Computed values

(1 0 0)-oriented Li₃Mo₂AlO₆ surface (#12), thickness t = 9.0 Å by LDA -> avg. NN distance r_NN 1.919 Å, geometric slab thickness excluding atomic radii 7.585 Å, smallest interatomic separation 1.781 Å
PdSbSe (P213), neutral Se vacancy, 24-atom cell by r²SCAN -> N(E) within ~0.4 eV of E_F 0.394 states/eV per atom
NbTa₃O₈ (#10) by GGA-PBE -> ΔH_f -2.6 eV/atom
Te (tellurium) (#221) by LAK -> N(E) within ~0.4 eV of E_F 0.590 states/eV per atom